Simulation summary

DFT (PBE) gives Ag2Cu3Al5 (C2/m) a mean nearest-neighbour (NN) distance of silver for a coordination number of 11 of 2.762 angstrom.
DFT (r2SCAN) gives the (010) surface of Sc3In2GaN6 (C2/m) (9.6 Å thick) a calculated bandgap energy of 0.95 eV.